Simulation summary

Q: What does ensemble Monte Carlo (on r2SCAN's valleys corrected by HSE06, with an input set by hand) give for orthorhombic AlAuTe2 in Ibam, #72 (bands: hse06, direction: fastest, kelvin: 300, field: 100, length: 50, mass: 0.086) (remark: with an input chosen by hand)?
A: The maximum of the electron velocity–field curve is 1.81 10⁷ cm/s, the field required for 90% of maximum electron velocity is 7.0 kV/cm, the threshold field Eth for peak electron velocity is 10 kV/cm, the relative decrease in electron velocity between the peak-velocity field and twice that field is 35 %, the drift velocity of electrons in an electric field of 100 kV/cm is 0.42 10⁷ cm/s and the ensemble-averaged electron energy at a field strength of 100 kV/cm is 0.620 eV.

Q: What does ensemble Monte Carlo (on r2SCAN's valleys corrected by HSE06, with an input set by hand) give for CuAu-ordered AsGa2Sb in P-4m2, #115 (bands: hse06, direction: fastest, kelvin: 300, field: 100, length: 50, height: 0.22) (remark: with an input chosen by hand)?
A: The maximum of the electron velocity–field curve is 1.87 10⁷ cm/s, the field required for 90% of maximum electron velocity is 1.2 kV/cm, the relative decrease in electron velocity between the peak-velocity field and twice that field is 19 %, the mean electron velocity over the first 50 nm of travel (E = 100 kV/cm) is 5.57 10⁷ cm/s and the electron drift mobility in the field direction from Monte Carlo simulation is 21000 cm²/(V s).

Task: estimate the ensemble Monte Carlo (on r2SCAN's valleys corrected by HSE06, with an input set by hand) result for cubic CdS4Zn3 in P-43m, #215 (bands: hse06, direction: fastest, kelvin: 300, field: 100, length: 50, height: 0.54) (remark: with an input chosen by hand).
Answer: maximum of the electron velocity–field curve 1.54 10⁷ cm/s, field required for 90% of maximum electron velocity 44 kV/cm, threshold field Eth for peak electron velocity 58 kV/cm, relative decrease in electron velocity between the peak-velocity field and twice that field 36 %, drift velocity of electrons in an electric field of 100 kV/cm 1.09 10⁷ cm/s and ensemble-averaged electron energy at a field strength of 100 kV/cm 0.481 eV

Task: estimate the ensemble Monte Carlo (on r2SCAN's valleys corrected by HSE06, with an input set by hand) result for trigonal InS3Sn in P-31m, #162 (bands: hse06, direction: fastest, kelvin: 300, field: 100, length: 50, deformation: 1.85) (remark: with an input chosen by hand, with the atoms held under strain).
Answer: maximum of the electron velocity–field curve 1.531 10⁷ cm/s, field required for 90% of maximum electron velocity 40 kV/cm, threshold field Eth for peak electron velocity 55 kV/cm, relative decrease in electron velocity between the peak-velocity field and twice that field 30 %, drift velocity of electrons in an electric field of 100 kV/cm 1.16 10⁷ cm/s and ensemble-averaged electron energy at a field strength of 100 kV/cm 0.523 eV

Q: What does ensemble Monte Carlo (on r2SCAN's valleys corrected by HSE06) give for trigonal BaO2Zn in P3_121, #152?
A: The maximum of the electron velocity–field curve is 1.70 10⁷ cm/s, the field required for 90% of maximum electron velocity is 360 kV/cm, the electron drift mobility in the field direction from Monte Carlo simulation is 87 cm²/(V s), the ensemble-averaged electron energy at a field strength of 100 kV/cm is 0.048 eV, the mean electron velocity over the first 50 nm of travel (E = 100 kV/cm) is 0.65 10⁷ cm/s and the drift velocity of electrons in an electric field of 100 kV/cm is 0.67 10⁷ cm/s.

Q: What does ensemble Monte Carlo (on r2SCAN's valleys corrected by HSE06) give for orthorhombic GeO4Ti in Cmmm, #65?
A: The maximum of the electron velocity–field curve is 1.815 10⁷ cm/s, the field required for 90% of maximum electron velocity is 610 kV/cm, the electron drift mobility in the field direction from Monte Carlo simulation is 150 cm²/(V s), the ensemble-averaged electron energy at a field strength of 100 kV/cm is 0.054 eV, the mean electron velocity over the first 50 nm of travel (E = 100 kV/cm) is 0.84 10⁷ cm/s and the drift velocity of electrons in an electric field of 100 kV/cm is 0.88 10⁷ cm/s.

Task: estimate the ensemble Monte Carlo (on r2SCAN's valleys corrected by HSE06) result for Zn3BeS4 in I-42m (bands: hse06, direction: fastest, kelvin: 300, field: 100, length: 50).
Answer: maximum of the electron velocity–field curve 1.61 10⁷ cm/s, field required for 90% of maximum electron velocity 66 kV/cm, relative decrease in electron velocity between the peak-velocity field and twice that field 18 %, drift velocity of electrons in an electric field of 100 kV/cm 1.61 10⁷ cm/s, ensemble-averaged electron energy at a field strength of 100 kV/cm 0.250 eV and mean electron velocity over the first 50 nm of travel (E = 100 kV/cm) 1.71 10⁷ cm/s

Task: estimate the ensemble Monte Carlo (on r2SCAN's valleys corrected by HSE06) result for Ba3GaN3 in P63/m.
Answer: maximum of the electron velocity–field curve 1.65 10⁷ cm/s, field required for 90% of maximum electron velocity 100 kV/cm, electron drift mobility in the field direction from Monte Carlo simulation 280 cm²/(V s) and mean electron velocity over the first 50 nm of travel (E = 300 kV/cm) 1.74 10⁷ cm/s

Task: estimate the Monte Carlo on r2SCAN's valleys result for InSiS3 in P-31m (bands: r2scan, direction: fastest, kelvin: 300, field: 100, length: 50).
Answer: maximum of the electron velocity–field curve 1.137 10⁷ cm/s, field required for 90% of maximum electron velocity 52 kV/cm, threshold field Eth for peak electron velocity 71 kV/cm, relative decrease in electron velocity between the peak-velocity field and twice that field 33 %, drift velocity of electrons in an electric field of 100 kV/cm 0.99 10⁷ cm/s and ensemble-averaged electron energy at a field strength of 100 kV/cm 0.260 eV

Q: What does ensemble Monte Carlo (on r2SCAN's valleys corrected by HSE06, with an input set by hand) give for cubic CdS4Sc2 in Fd-3m, #227 (bands: hse06, direction: fastest, kelvin: 300, field: 100, length: 50, deformation: 3) (remark: with an input chosen by hand)?
A: The maximum of the electron velocity–field curve is 1.552 10⁷ cm/s, the field required for 90% of maximum electron velocity is 120 kV/cm, the threshold field Eth for peak electron velocity is 160 kV/cm, the relative decrease in electron velocity between the peak-velocity field and twice that field is 26 %, the drift velocity of electrons in an electric field of 100 kV/cm is 1.27 10⁷ cm/s and the ensemble-averaged electron energy at a field strength of 100 kV/cm is 0.103 eV.

Task: estimate the ensemble Monte Carlo (on r2SCAN's valleys corrected by HSE06) result for CdZn4Se4S in R3m (bands: hse06, direction: fastest, kelvin: 300, field: 20, length: 50).
Answer: maximum of the electron velocity–field curve 1.88 10⁷ cm/s, field required for 90% of maximum electron velocity 27 kV/cm, threshold field Eth for peak electron velocity 35 kV/cm, relative decrease in electron velocity between the peak-velocity field and twice that field 33 %, drift velocity of electrons in an electric field of 20 kV/cm 1.287 10⁷ cm/s and ensemble-averaged electron energy at a field strength of 20 kV/cm 0.082 eV

Q: What does ensemble Monte Carlo (on r2SCAN's valleys corrected by HSE06) give for chalcopyrite CuGaTe2 in I-42d, #122 (bands: hse06, direction: fastest, kelvin: 300, field: 100, length: 50)?
A: The maximum of the electron velocity–field curve is 0.87 10⁷ cm/s, the field required for 90% of maximum electron velocity is 2.5 kV/cm, the threshold field Eth for peak electron velocity is 3.5 kV/cm, the relative decrease in electron velocity between the peak-velocity field and twice that field is 22 %, the drift velocity of electrons in an electric field of 100 kV/cm is 0.38 10⁷ cm/s and the ensemble-averaged electron energy at a field strength of 100 kV/cm is 0.400 eV.

Q: What does ensemble Monte Carlo (on r2SCAN's valleys corrected by HSE06, with an input set by hand) give for tetragonal BeTe2Zn in I-42d, #122 (bands: hse06, direction: fastest, kelvin: 300, field: 100, length: 50, deformation: 0.5) (remark: with an input chosen by hand, with couplings borrowed from higher states)?
A: The maximum of the electron velocity–field curve is 1.18 10⁷ cm/s, the field required for 90% of maximum electron velocity is 37 kV/cm, the relative decrease in electron velocity between the peak-velocity field and twice that field is 9 %, the drift velocity of electrons in an electric field of 100 kV/cm is 1.12 10⁷ cm/s, the ensemble-averaged electron energy at a field strength of 100 kV/cm is 0.366 eV and the mean electron velocity over the first 50 nm of travel (E = 100 kV/cm) is 1.56 10⁷ cm/s.

Q: What does ensemble Monte Carlo (on r2SCAN's valleys corrected by HSE06) give for monoclinic Ag2GeS2Se in Cc, #9 (bands: hse06, direction: fastest, kelvin: 300, field: 100, length: 50)?
A: The maximum of the electron velocity–field curve is 1.469 10⁷ cm/s, the field required for 90% of maximum electron velocity is 19 kV/cm, the threshold field Eth for peak electron velocity is 28 kV/cm, the relative decrease in electron velocity between the peak-velocity field and twice that field is 25 %, the drift velocity of electrons in an electric field of 100 kV/cm is 0.77 10⁷ cm/s and the ensemble-averaged electron energy at a field strength of 100 kV/cm is 0.560 eV.

Q: What does ensemble Monte Carlo (on r2SCAN's valleys corrected by HSE06) give for trigonal Be2MgN2 in P-3m1, #164?
A: The maximum of the electron velocity–field curve is 2.13 10⁷ cm/s, the field required for 90% of maximum electron velocity is 830 kV/cm, the electron drift mobility in the field direction from Monte Carlo simulation is 260 cm²/(V s), the ensemble-averaged electron energy at a field strength of 100 kV/cm is 0.057 eV, the mean electron velocity over the first 50 nm of travel (E = 100 kV/cm) is 1.00 10⁷ cm/s and the drift velocity of electrons in an electric field of 100 kV/cm is 1.06 10⁷ cm/s.

Q: What does ensemble Monte Carlo (on r2SCAN's valleys corrected by HSE06) give for trigonal AlO3Si in P-31m, #162 (remark: still rising where the simulation ends)?
A: The maximum of the electron velocity–field curve is 1.06 10⁷ cm/s.

Q: What does ensemble Monte Carlo (on r2SCAN's valleys corrected by HSE06, with an input set by hand) give for Ruddlesden-Popper Ba2O4Sn (bands: hse06, direction: fastest, kelvin: 300, field: 300, length: 50, deformation: 0.5) (remark: with an input chosen by hand)?
A: The maximum of the electron velocity–field curve is 1.84 10⁷ cm/s, the field required for 90% of maximum electron velocity is 430 kV/cm, the drift velocity of electrons in an electric field of 300 kV/cm is 1.32 10⁷ cm/s, the ensemble-averaged electron energy at a field strength of 300 kV/cm is 0.092 eV, the mean electron velocity over the first 50 nm of travel (E = 300 kV/cm) is 1.28 10⁷ cm/s and the electron drift mobility in the field direction from Monte Carlo simulation is 87 cm²/(V s).

Q: What does ensemble Monte Carlo (on r2SCAN's valleys corrected by HSE06) give for rhombohedral Ba3O4Zn in R-3c, #167 (remark: with couplings borrowed from higher states)?
A: The maximum of the electron velocity–field curve is 0.87 10⁷ cm/s, the field required for 90% of maximum electron velocity is 990 kV/cm, the electron drift mobility in the field direction from Monte Carlo simulation is 17 cm²/(V s), the ensemble-averaged electron energy at a field strength of 20 kV/cm is 0.041 eV, the mean electron velocity over the first 50 nm of travel (E = 20 kV/cm) is 0.03 10⁷ cm/s and the drift velocity of electrons in an electric field of 20 kV/cm is 0.0323 10⁷ cm/s.

Task: estimate the ensemble Monte Carlo (on r2SCAN's valleys corrected by HSE06) result for trigonal Ga2Mg2Te5 in P-3m1, #164 (bands: hse06, direction: fastest, kelvin: 300, field: 100, length: 50).
Answer: maximum of the electron velocity–field curve 1.34 10⁷ cm/s, field required for 90% of maximum electron velocity 19 kV/cm, threshold field Eth for peak electron velocity 26 kV/cm, relative decrease in electron velocity between the peak-velocity field and twice that field 23 %, drift velocity of electrons in an electric field of 100 kV/cm 0.82 10⁷ cm/s and ensemble-averaged electron energy at a field strength of 100 kV/cm 0.481 eV

Task: estimate the ensemble Monte Carlo (on r2SCAN's valleys corrected by HSE06, with an input set by hand) result for orthorhombic CaHg2SSe2 in Cmc2_1, #36 (bands: hse06, direction: fastest, kelvin: 300, field: 100, length: 50, mass: 0.097) (remark: with an input chosen by hand).
Answer: maximum of the electron velocity–field curve 1.77 10⁷ cm/s, field required for 90% of maximum electron velocity 26 kV/cm, threshold field Eth for peak electron velocity 34 kV/cm, relative decrease in electron velocity between the peak-velocity field and twice that field 35 %, drift velocity of electrons in an electric field of 100 kV/cm 0.86 10⁷ cm/s and ensemble-averaged electron energy at a field strength of 100 kV/cm 1.207 eV

Task: estimate the ensemble Monte Carlo (on r2SCAN's valleys corrected by HSE06, with an input set by hand) result for monoclinic AgGaSe3Zn in Cm, #8 (bands: hse06, direction: fastest, kelvin: 300, field: 100, length: 50, height: 0.56) (remark: with an input chosen by hand).
Answer: maximum of the electron velocity–field curve 1.79 10⁷ cm/s, field required for 90% of maximum electron velocity 13 kV/cm, threshold field Eth for peak electron velocity 18 kV/cm, relative decrease in electron velocity between the peak-velocity field and twice that field 27 %, drift velocity of electrons in an electric field of 100 kV/cm 0.97 10⁷ cm/s and ensemble-averaged electron energy at a field strength of 100 kV/cm 0.844 eV

Q: What does ensemble Monte Carlo (on r2SCAN's valleys corrected by HSE06) give for ZnAl2O4 spinel in Fd-3m?
A: The maximum of the electron velocity–field curve is 2.50 10⁷ cm/s, the field required for 90% of maximum electron velocity is 620 kV/cm, the electron drift mobility in the field direction from Monte Carlo simulation is 290 cm²/(V s), the ensemble-averaged electron energy at a field strength of 300 kV/cm is 0.086 eV, the mean electron velocity over the first 50 nm of travel (E = 300 kV/cm) is 1.643 10⁷ cm/s and the drift velocity of electrons in an electric field of 300 kV/cm is 1.69 10⁷ cm/s.

Task: estimate the ensemble Monte Carlo (on r2SCAN's valleys corrected by HSE06) result for orthorhombic CdN2Si in Pna2_1, #33.
Answer: maximum of the electron velocity–field curve 2.53 10⁷ cm/s, field required for 90% of maximum electron velocity 260 kV/cm, electron drift mobility in the field direction from Monte Carlo simulation 350 cm²/(V s), ensemble-averaged electron energy at a field strength of 100 kV/cm 0.075 eV, mean electron velocity over the first 50 nm of travel (E = 100 kV/cm) 1.38 10⁷ cm/s and drift velocity of electrons in an electric field of 100 kV/cm 1.48 10⁷ cm/s

Q: What does ensemble Monte Carlo (on r2SCAN's valleys corrected by HSE06) give for tetragonal AgAlSe4Zn2 in I-4, #82 (bands: hse06, direction: fastest, kelvin: 300, field: 100, length: 50)?
A: The maximum of the electron velocity–field curve is 1.86 10⁷ cm/s, the field required for 90% of maximum electron velocity is 27 kV/cm, the threshold field Eth for peak electron velocity is 35 kV/cm, the relative decrease in electron velocity between the peak-velocity field and twice that field is 29 %, the drift velocity of electrons in an electric field of 100 kV/cm is 1.08 10⁷ cm/s and the ensemble-averaged electron energy at a field strength of 100 kV/cm is 0.978 eV.

Task: estimate the ensemble Monte Carlo (on r2SCAN's valleys corrected by HSE06, with an input set by hand) result for tetragonal AgBO4Zn2 in I-42m, #121 (bands: hse06, direction: fastest, kelvin: 300, field: 100, length: 50, deformation: 2.0) (remark: with an input chosen by hand).
Answer: maximum of the electron velocity–field curve 2.32 10⁷ cm/s, field required for 90% of maximum electron velocity 320 kV/cm, drift velocity of electrons in an electric field of 100 kV/cm 1.09 10⁷ cm/s, ensemble-averaged electron energy at a field strength of 100 kV/cm 0.059 eV, mean electron velocity over the first 50 nm of travel (E = 100 kV/cm) 1.03 10⁷ cm/s and electron drift mobility in the field direction from Monte Carlo simulation 190 cm²/(V s)

Task: estimate the ensemble Monte Carlo (on r2SCAN's valleys corrected by HSE06, with an input set by hand) result for orthorhombic HfO4Sn in Pmma, #51 (bands: hse06, direction: fastest, kelvin: 300, field: 300, length: 50, deformation: 0.5) (remark: with an input chosen by hand).
Answer: maximum of the electron velocity–field curve 2.30 10⁷ cm/s, field required for 90% of maximum electron velocity 400 kV/cm, threshold field Eth for peak electron velocity 520 kV/cm, relative decrease in electron velocity between the peak-velocity field and twice that field 37 %, drift velocity of electrons in an electric field of 300 kV/cm 1.75 10⁷ cm/s and ensemble-averaged electron energy at a field strength of 300 kV/cm 0.098 eV

Q: What does ensemble Monte Carlo (on r2SCAN's valleys corrected by HSE06, with an input set by hand) give for tetragonal MgP2Sn in I-42d, #122 (bands: hse06, direction: fastest, kelvin: 300, field: 100, length: 50, height: 0.55) (remark: with an input chosen by hand)?
A: The maximum of the electron velocity–field curve is 1.756 10⁷ cm/s, the field required for 90% of maximum electron velocity is 21 kV/cm, the threshold field Eth for peak electron velocity is 29 kV/cm, the relative decrease in electron velocity between the peak-velocity field and twice that field is 31 %, the drift velocity of electrons in an electric field of 100 kV/cm is 0.86 10⁷ cm/s and the ensemble-averaged electron energy at a field strength of 100 kV/cm is 0.530 eV.

Q: What does ensemble Monte Carlo (on r2SCAN's valleys corrected by HSE06) give for PbSb2O6-type SrSb2O6 in P-31m?
A: The maximum of the electron velocity–field curve is 1.91 10⁷ cm/s, the field required for 90% of maximum electron velocity is 480 kV/cm, the electron drift mobility in the field direction from Monte Carlo simulation is 93 cm²/(V s), the ensemble-averaged electron energy at a field strength of 300 kV/cm is 0.084 eV, the mean electron velocity over the first 50 nm of travel (E = 300 kV/cm) is 1.315 10⁷ cm/s and the drift velocity of electrons in an electric field of 300 kV/cm is 1.35 10⁷ cm/s.

Q: What does ensemble Monte Carlo (on r2SCAN's valleys corrected by HSE06, with an input set by hand) give for cubic B6O13Zn4 in I-43m, #217 (bands: hse06, direction: fastest, kelvin: 300, field: 300, length: 50, mass: 0.335, alpha: 0.47) (remark: with an input chosen by hand, still rising where the simulation ends)?
A: The maximum of the electron velocity–field curve is 2.40 10⁷ cm/s.

Task: estimate the ensemble Monte Carlo (on r2SCAN's valleys corrected by HSE06) result for triclinic BaGa2GeS6 in P1, #1.
Answer: maximum of the electron velocity–field curve 0.60 10⁷ cm/s, field required for 90% of maximum electron velocity 420 kV/cm, electron drift mobility in the field direction from Monte Carlo simulation 25 cm²/(V s), ensemble-averaged electron energy at a field strength of 100 kV/cm 0.051 eV, mean electron velocity over the first 50 nm of travel (E = 100 kV/cm) 0.222 10⁷ cm/s and drift velocity of electrons in an electric field of 100 kV/cm 0.23 10⁷ cm/s

Task: estimate the ensemble Monte Carlo (on r2SCAN's valleys corrected by HSE06, with an input set by hand) result for delafossite AgAlO2 in R-3m, #166 (bands: hse06, direction: fastest, kelvin: 300, field: 300, length: 50, deformation: 0.5) (remark: with an input chosen by hand, still rising where the simulation ends).
Answer: maximum of the electron velocity–field curve 2.47 10⁷ cm/s

Q: What does ensemble Monte Carlo (on r2SCAN's valleys corrected by HSE06) give for tetragonal CuInMg2Se4 in I-42m, #121 (bands: hse06, direction: fastest, kelvin: 300, field: 100, length: 50)?
A: The maximum of the electron velocity–field curve is 1.67 10⁷ cm/s, the field required for 90% of maximum electron velocity is 26 kV/cm, the threshold field Eth for peak electron velocity is 35 kV/cm, the relative decrease in electron velocity between the peak-velocity field and twice that field is 27 %, the drift velocity of electrons in an electric field of 100 kV/cm is 1.00 10⁷ cm/s and the ensemble-averaged electron energy at a field strength of 100 kV/cm is 0.638 eV.